r²SCAN shifted to the HSE06 gap predicts that V2PbCs2O7 in R-3m, #166 has a long-wavelength limit of the optical refractive index n_∞ of 1.87, an ε_∞ of 3.49, a n at 589 nm of 1.92, a static electronic birefringence of 0.101, an optical anisotropy Δn (589 nm) of 0.110 and a reciprocal dispersive power of 22.

r²SCAN shifted to the HSE06 gap gives IrNa2TeO6 in R3, #146 a long-wavelength limit of the optical refractive index n_∞ of 2.09, an ε_∞ of 4.37, a n at 589 nm of 2.09, a static electronic birefringence of 0.311, an optical anisotropy Δn (589 nm) of 0.474 and a direct absorption onset at α = 1 μm⁻¹ of 1.85 eV.

r²SCAN+rVV10 predicts that As2OS2 in P-1, #2 has a sulfur 3p occupation number per atom of 4.4 and a normalized first moment of the occupied S 3p projected density of states about the VBM of -2.44 eV.

r²SCAN+rVV10 predicts that C10H4O2S2 in P2_1/c, #14 has a mean C Bader volume of 10.1 Å3, a mean H Bader volume of 5.7 Å3, a mean O Bader volume of 17.6 Å3 and a mean S Bader volume of 23.0 Å3.

r²SCAN gives Pd12CuAu3 in P4/mmm a ΔH_f of -0.06 eV/atom.

HSE06 gives Pt3MnBa2Sb4 in P-4m2, #115 a calculated band gap E_g of 0.00 eV.

r²SCAN predicts that Y5PS4 in I4/m, #87 has a σ_abs/V for a small spherical nanoparticle in water at λ = 400–700 nm of 47 μm²/μm³ and a σ_abs/V for a small spherical nanoparticle in water at λ = 700–1350 nm of 4.6 μm²/μm³.

r²SCAN gives tinaksite (K2NaCa2TiSi7O20H) an avg. Bader charge (O) of -1.61 e.

r²SCAN+rVV10 gives ZnCaSrSb2 in Cmc2_1, #36 a single-crystal elastic constant C11 of 99.1 GPa, a single-crystal elastic constant C12 of 36.0 GPa, a single-crystal elastic constant C13 of 25.0 GPa, a single-crystal elastic constant C22 of 78.8 GPa, a single-crystal elastic constant C23 of 19.3 GPa and a single-crystal elastic constant C33 of 57.0 GPa.

r²SCAN predicts that Ga2PtRhSr in I-4m2, #119 has a σ_abs/V for a small spherical nanoparticle in water at λ = 400–700 nm of 23 μm²/μm³ and a σ_abs/V for a small spherical nanoparticle in water at λ = 700–1350 nm of 6.6 μm²/μm³.

r²SCAN+rVV10 gives C10H14MnN4O8 in P-1, #2 an O–H nearest-neighbor distance of 0.97 Å, a C–H nearest-neighbor distance of 1.08 Å, a C–O nearest-neighbor distance of 1.25 Å, a minimum N–N interatomic distance of 1.32 Å, a C–N nearest-neighbor distance of 1.33 Å and a Mn–O nearest-neighbor distance of 2.13 Å.

r²SCAN gives AgPtBa2 in P2_1/m, #11 a reflectance dip wavelength of 490 nm and a reflectivity at the dip wavelength of 35 %.